| crystal | system | method | remark | stable charge with the Fermi level at the VBM of 4H-SiC [e] | stable charge with the Fermi level at the CBM of 4H-SiC [e] |
|---|---|---|---|---|---|
| interstitial H near the interface between nitrided SiO2 and the polar faces of 4H-SiC | in amorphous SiO2, 1.2 Å from interface 2 (nitrided SiO2 on C-face 4H-SiC(000-1)), bonded to 1 N for q = +1 and 1 C for q = -1 | DFT-HSE06 | one site in one model; shallow levels aren't counted; probably a metastable form | 1 | -1 |